First-principles data

We ran PBEsol on La2FeAlO6 (space group R-3) (+1.2% uniaxial strain along [1-100]) (remark: doubtful: the cells may be in different spin or electronic states, so their differences needn't come from the stated change) and found that its largest spin moment on one atom is 3.957 μB, its energy relative to the unstrained cell is -0.184 meV/atom and its uniaxial stress, positive in tension is 2.737 GPa. When NaCdVF6 (space group P-31c) is calculated with r²SCAN, the largest spin moment on one atom is 1.850 μB. When a 2D sheet of CoBr2 (on the lattice of CoCl2) is calculated with r²SCAN, the largest spin moment on one atom is 2.565 μB. We ran PBE+U on Ba8EuB6N12 (space group Pm-3m) and found that its largest spin moment on one atom is 6.710 μB.